LiTl3Cr2Cl9 [P-3m1] by r2SCAN+U shifted to the HSE06 gap => calculated onset above band gap 0.02 eV, onset of direct absorption at 10 per μm 0.72 eV, direct absorption at 589 nm 1.7 per μm, efficiency of an ideal solar cell 0.5 μm thick by direct absorption 16.2 %
Rb3LiPu2O9 [P-3m1] by r2SCAN shifted to the HSE06 gap => calculated onset above band gap 0.04 eV, onset of direct absorption at 10 per μm 3.09 eV, direct absorption at 589 nm 0.00 per μm, efficiency of an ideal solar cell 0.5 μm thick by direct absorption 7.9 %
PbRuTeO6 [P312] by r2SCAN shifted to the HSE06 gap => calculated onset above band gap 0.01 eV, onset of direct absorption at 10 per μm 2.01 eV, direct absorption at 589 nm 17 per μm, efficiency of an ideal solar cell 0.5 μm thick by direct absorption 22.7 %
triclinic Na2NiVS4 [#2] by r2SCAN shifted to the HSE06 gap => calculated onset above band gap 0.45 eV, onset of direct absorption at 10 per μm 2.83 eV, direct absorption at 589 nm 0.58 per μm, efficiency of an ideal solar cell 0.5 μm thick by direct absorption 16.3 %
rhombohedral Na2ZrI6 [#148] by r2SCAN shifted to the HSE06 gap with spin–orbit coupling => calculated onset above band gap 0.12 eV, onset of direct absorption at 10 per μm 2.71 eV, direct absorption at 589 nm 0.00 per μm, efficiency of an ideal solar cell 0.5 μm thick by direct absorption 13.0 %
monoclinic LiTi3O6 [#8] by r2SCAN+U shifted to the HSE06 gap => calculated onset above band gap 0.27 eV, onset of direct absorption at 10 per μm 1.84 eV, direct absorption at 589 nm 5.9 per μm, efficiency of an ideal solar cell 0.5 μm thick by direct absorption 24.4 %
tetragonal Ca4PbSn [#123] by r2SCAN shifted to the HSE06 gap => calculated onset above band gap 0.24 eV, onset of direct absorption at 10 per μm 1.45 eV, direct absorption at 589 nm 29 per μm, efficiency of an ideal solar cell 0.5 μm thick by direct absorption 24.4 %
monoclinic Mg3BiSb [#11] by r2SCAN shifted to the HSE06 gap with spin–orbit coupling => calculated onset above band gap 0.60 eV, onset of direct absorption at 10 per μm 2.02 eV, direct absorption at 589 nm 12 per μm, efficiency of an ideal solar cell 0.5 μm thick by direct absorption 10.5 %
orthorhombic Sr2ZnP2 [#72] by r2SCAN+rVV10 shifted to the HSE06 gap => calculated onset above band gap 0.42 eV, onset of direct absorption at 10 per μm 2.62 eV, direct absorption at 589 nm 3.2 per μm, efficiency of an ideal solar cell 0.5 μm thick by direct absorption 18.9 %
monoclinic SrMnCl6 [#15] by r2SCAN+U+rVV10 shifted to the HSE06 gap => calculated onset above band gap 0.09 eV, onset of direct absorption at 10 per μm 2.25 eV, direct absorption at 589 nm 4.7 per μm, efficiency of an ideal solar cell 0.5 μm thick by direct absorption 22.1 %
triclinic CeSe4Br6 [#2] by r2SCAN+rVV10 shifted to the HSE06 gap => calculated onset above band gap 0.09 eV, onset of direct absorption at 10 per μm 1.67 eV, direct absorption at 589 nm 29 per μm, efficiency of an ideal solar cell 0.5 μm thick by direct absorption 29.1 %
trigonal MnPaCl6 [#162] by r2SCAN+U+rVV10 shifted to the HSE06 gap => calculated onset above band gap 0.11 eV, onset of direct absorption at 10 per μm 5.58 eV, direct absorption at 589 nm 0.00 per μm, efficiency of an ideal solar cell 0.5 μm thick by direct absorption 7.8 %
Cs4AlSbCl12 [P4/mmm] by r2SCAN+rVV10 shifted to the HSE06 gap => calculated onset above band gap 0.31 eV, onset of direct absorption at 10 per μm 7.10 eV, direct absorption at 589 nm 0.90 per μm, efficiency of an ideal solar cell 0.5 μm thick by direct absorption 15.2 %
rhombohedral TlIrCl6 [#166] by r2SCAN+rVV10 shifted to the HSE06 gap => calculated onset above band gap 0.27 eV, onset of direct absorption at 10 per μm 2.21 eV, direct absorption at 589 nm 1.3 per μm, efficiency of an ideal solar cell 0.5 μm thick by direct absorption 18.2 %
ScSnMoO6 [P42nm] by r2SCAN+U shifted to the HSE06 gap => calculated onset above band gap 0.04 eV, onset of direct absorption at 10 per μm 3.55 eV, direct absorption at 589 nm 0.00 per μm, efficiency of an ideal solar cell 0.5 μm thick by direct absorption 11.6 %
tetragonal Ba2CaCr2O6 [#139] by r2SCAN+U shifted to the HSE06 gap => calculated onset above band gap 0.04 eV, onset of direct absorption at 10 per μm 3.81 eV, direct absorption at 589 nm 0.00 per μm, efficiency of an ideal solar cell 0.5 μm thick by direct absorption 18.9 %
orthorhombic NaSi3As3 [#55] by r2SCAN shifted to the HSE06 gap => calculated onset above band gap 0.24 eV, onset of direct absorption at 10 per μm 2.61 eV, direct absorption at 589 nm 0.051 per μm, efficiency of an ideal solar cell 0.5 μm thick by direct absorption 16.0 %
monoclinic SrCa7Mn5Ti3O24 [#8] by r2SCAN+U shifted to the HSE06 gap => calculated onset above band gap 0.46 eV, onset of direct absorption at 10 per μm 2.75 eV, direct absorption at 589 nm 0.00 per μm, efficiency of an ideal solar cell 0.5 μm thick by direct absorption 11.5 %
monoclinic MoF5 [#15] by r2SCAN+U+rVV10 shifted to the HSE06 gap => calculated onset above band gap 0.28 eV, onset of direct absorption at 10 per μm 5.02 eV, direct absorption at 589 nm 0.83 per μm, efficiency of an ideal solar cell 0.5 μm thick by direct absorption 10.1 %
orthorhombic CuScOSe [#17] by r2SCAN shifted to the HSE06 gap => calculated onset above band gap 0.10 eV, onset of direct absorption at 10 per μm 3.18 eV, direct absorption at 589 nm 0.34 per μm, efficiency of an ideal solar cell 0.5 μm thick by direct absorption 17.9 %
2H-TaSe2 [P63/mmc] by r2SCAN+rVV10 shifted to the HSE06 gap => calculated onset above band gap 0.01 eV, onset of direct absorption at 10 per μm 0.65 eV, direct absorption at 589 nm 11 per μm, efficiency of an ideal solar cell 0.5 μm thick by direct absorption 14.9 %
orthorhombic FrLi2As [#59] by r2SCAN+rVV10 shifted to the HSE06 gap => calculated onset above band gap 0.55 eV, onset of direct absorption at 10 per μm 2.10 eV, direct absorption at 589 nm 10 per μm, efficiency of an ideal solar cell 0.5 μm thick by direct absorption 20.4 %
tetragonal Pr2O2Te [#139] by r2SCAN shifted to the HSE06 gap (remark: 4f levels left out) => calculated onset above band gap 0.60 eV, onset of direct absorption at 10 per μm 3.16 eV, direct absorption at 589 nm 0.00 per μm, efficiency of an ideal solar cell 0.5 μm thick by direct absorption 3.9 %
orthorhombic SiP2 [#55] by r2SCAN+rVV10 shifted to the HSE06 gap => calculated onset above band gap 0.32 eV, onset of direct absorption at 10 per μm 3.10 eV, direct absorption at 589 nm 0.48 per μm, efficiency of an ideal solar cell 0.5 μm thick by direct absorption 16.3 %